{"formula": "dried amorphous SiO2 with strained, exposed Si sites, 1.4 free OH/nm² and adsorbed Si2H6", "case": "coverage 0.69 per nm², reacted: split into Si2H5 (on O) and H (on Si), 1 Si-H bond opened", "xc": "RPBE-D3//r²SCAN+rVV10", "remark": "the same calculation in r2SCAN+rVV10 missed its lab check; one small patch, and a learned potential made the glass; the surface is metastable, as it has a lower form; other products may be lower", "reactive adsorption energy from the gas (negative if exothermic) [eV]": -2.44}
{"formula": "reaction of liquid water with GeH(SiH3)F-H (a cluster model of SiGe) that breaks the Ge-H bond", "case": "3 further explicit waters, in pure water, associative path", "xc": "r²SCAN-D4/SMD//B3LYP-D4", "remark": "this method missed its lab check; ωB97M-V's barriers for Ge and SiGe are far above those from measured etch rates", "Gibbs energy barrier at 25 °C (largest rise from the reactants or any minimum reached first) [kJ/mol]": 110.9, "log10 of the Eyring rate per bond in s⁻¹ (25 °C, in pure water)": -6.6}